DFT results

1. Ba4Al4Ge3Si (P-6m2), spin-orbit: if heavy: linear response in r2SCAN total EPC strength 1.88